Simulation summary

| Crystal | Space group | System | Method | Result |
|---|---|---|---|---|
| MoFePt14 | P4/mmm | neutral Mo_Pt (site 3 of 5), supercell size: 32 atoms | r²SCAN | average nearest-neighbor outward relaxation at the defect site -0.037 angstrom; max. displacement of host atoms 0.080 angstrom |
| PdSnSe2 | - | (11-20) film, about 8 Å thick (on the ordered crystal's own axes), with Ge for the outermost Sn | HSE06 | calculated electronic band gap 0.00 eV |